Computed values

MgLa₂BaS₅ (space group I4/mcm, #140) (+2% strain along the [110] axis, no transverse cell relaxation) was studied in PBEsol, where its hole mass (harmonic mean over directions) equals 0.699 m_e, its energy relative to the unstrained cell equals 2.925 meV/atom and its uniaxial stress, positive in tension equals 2.002 GPa. CoTa₇ (space group Pm-3, #200) was studied in PET-OMAD-S (machine-learned potential), where its volume equals 16.9 Å³/atom.